DFT results

The (0001) face of rhombohedral Fe₆Co (R3̄m) (film 17.0 angstroms in thickness) was studied in HISS (remark: doubtful: the cells may be in different spin or electronic states, so their differences needn't come from the stated change), where its work function equals 3.89 eV.
A sulfur atom occupying a bromine lattice site (5-fold site) in tetragonal Rb₂HfClBr₅ (I4mm) (1/20 substitution) was studied in DFT-HSE06, where its calculated widest gap near the Fermi level equals 2.194 eV, its calculated gap between filled and empty levels equals 2.194 eV, its net spin moment of the cell equals 1 μB and its largest spin moment on one atom equals 0.597 μB.
Within DFT-HSE06, tetragonal W₃B₂ (P4/mbm) is found to have a density of states within about 0.4 eV of the Fermi level of 0.352 states/eV per atom.
Within DFT (LDA), Ba3Hf3As5P (Cm) (remark: doubtful: it includes the strain energy of another functional's geometry) is found to have a formation energy of -1.08 eV/atom.